Simulation summary

compound & system & method & remark & Al 2p3/2 BE shift from the vapor-phase Me2AlCl value for Al with bonds to 2 C and Cl [eV] & initial-state contribution to the Al 2p3/2 core-level shift relative to Al bonded to 2 C and Cl in gaseous AlMe2Cl [eV] & screening contribution to the Al 2p3/2 CLS relative to gas-phase DMACl (Al bonded to 2 C and Cl) [eV] \\
\hline
hydroxylated alpha-phase Al$_{2}$O$_{3}$ (0001) with 15.3 × 10¹⁴ bridging OH groups per cm² & Al atom (in CH3AlClO3; bonded to C and Cl, and to 3 O of the surface) of the adsorbed product of the step O-AlMeCl* + O3 → O-AlCl(CH2-OOOH)* (earlier: AlMe2Cl monomer binds at O-H and loses Me as CH4), coverage = 0.73/nm2 & r2SCAN ΔSCF on r2SCAN+rVV10 geometries & not checked against measurements; the product may have lower forms & -2.44 & -1.36 & -1.08 \\